First-principles data

Crystal & Symmetry & System & Functional & Remark & Electron work function [eV] \\
\hline
ZrPd2In & - & (110) film, about 7 Å thick & BLYP & - & 3.85 \\
LaRhGa₃ & I4mm & (100)-oriented surface, 4.3 Å film & DFT-r2SCAN & - & 3.96 \\
Hf₆ZrTi₂ & P6/mmm & (11-20)-oriented surface, 9.7 Å film & HSEsol & - & 4.41 \\
Mg2HfZr3N6 & C2/m & (010) surface, 4.8 Å film & DFT-PBEsol & - & 2.84 \\
CaMnAsH & P4/nmm & (100) surface, 3.8 Å film & DFT-HSE06 & - & 3.49 \\
Y₃PtIn₃Sn₂ & - & (10-10) surface slab, about 13 Å thick (on the ordered crystal's own axes), with Ge for the outermost Sn & HSE12s+SOC & - & 3.37 \\
V₂AlC (vanadium aluminum carbide) & R3m & (11-20)-oriented surface, 8.6 Å film & DFT-HSE06 & - & 3.65 \\
BaPdSn & P213 & (001) surface, 10.6 Å film & DFT-HSE06 & - & 3.23 \\
PtNi₂ & - & (001) surface slab, about 11 Å thick, with Co for the outermost Ni & DFT-HSE06 & doubtful: the cells may be in different spin or electronic states, so their differences needn't come from the stated change & 4.78 \\
MnCoPtAl & F-43m & (110)-oriented surface, 6.3 Å film & DFT-PBEsol & - & 4.80 \\
Ta₄Mo₃ & R3m & (11-20)-oriented surface, 11.3 Å film & DFT-PBEsol & - & 4.71 \\
YScAgCu & - & (110) surface slab, about 10 Å thick & optB88-vdW & - & 3.53 \\
Sr₃MnN₃ & P6₃/m & (0001)-oriented surface, 7.8 Å film & DFT-PBEsol & - & 2.73 \\
SrCaAuAg & F-43m & (110)-oriented surface, 10.5 Å film & HISS & - & 2.56 \\
RhNi₄ & I4/mmm & (101)-oriented surface, 10.0 Å film & r2SCAN+rVV10 & - & 4.52 \\
Sc₃GeTe₂ & Fddd & (001)-oriented surface, 6.0 Å film & HISS & - & 3.71 \\
Na₂PtS₂ & Immm & (010)-oriented surface, 16.5 Å film & DFT-PBEsol & - & 4.67 \\
Ag2In & - & (101) film, about 8 Å thick ({610} on the underlying cubic axes), with Sn for the outermost In & HISS & - & 4.47 \\
NbPd₄ & I4/m & (100)-oriented surface, 9.4 Å film & r2SCAN+rVV10 & - & 4.46 \\
Sc3MnAl3Si2 & P-62m & (10-10) surface, 22.8 Å film & DFT (LDA) & not the ground state; doubtful & 3.24 \\
Ag3Sn4 & C2/m & (001) surface, 16.6 Å film & HSE12s & - & 4.21 \\
Sc3Sb2Te & - & (010) film, about 12 Å thick ({110} on the underlying cubic axes), with As for the outermost Sb & SOGGA & - & 3.76 \\
D022 MoNi3 & I4/mmm & (100) surface, 5.3 Å film & DFT-HSE06 & - & 4.62 \\
TaPt8 & I4/mmm & (001) surface, 3.9 Å film & DFT (LDA) & - & 5.81 \\